First-principles data

At the TM level, the (010) surface plane of MgNiSi (Pnma, #62) (thickness t = 7.9 Å) (remark: doubtful: it includes the strain energy of another functional's geometry) shows a surface energy of 1.74 J/m2. According to r2SCAN+SOC, a neutral H interstitial defect in ordered Hf2Sn0.5Ge0.5 (P4/mcc, #124) (24-atom host supercell) has a density of electronic states g(E) within roughly 0.4 eV on either side of the Fermi level of 0.389 states/eV per atom. According to PBEsol, the (010) surface of Cs2TiF4Cl2 (C2/m) (3.4 Å film) has an E_vac − E_VBM of 6.82 eV. According to HSE06, a neutral vacant O site in BaScIrO6 (P312, #149) (27-atom host supercell) (remark: doubtful) has a net spin magnetization integrated over the cell of 4 Bohr magnetons and a max. atomic spin moment ms of 1.687 Bohr magnetons. According to PBEsol, the (110) surface of TiW (Cmme) (7.7 Å film) has a surface energy of 2.90 J/m2. At the r2SCAN level, Ti3V3Pt2 (R32, #155) shows a density of electronic states g(E) within roughly 0.4 eV on either side of the Fermi level of 0.802 states/eV per atom, a Voigt–Reuss–Hill shear modulus of 104.2 GPa, a Young's modulus (Voigt–Reuss–Hill average) of 266.7 GPa, a mixing enthalpy with respect to Pm-3n Ti3Pt and Pm-3n V3Pt of -23.85 meV/atom, a ν (Hill average) of 0.280 and a speed of sound (longitudinal, polycrystalline) of 5.927 km/s. At the PBEsol level, Au9Ag2Sn (P4/mmm, #123) shows a density of electronic states g(E) within roughly 0.4 eV on either side of the Fermi level of 0.342 states/eV per atom. According to r2SCAN, Cd2SnS2Se (P3m1) has a lattice parameter a of 3.998 Å and a c-axis lattice parameter of 9.793 Å.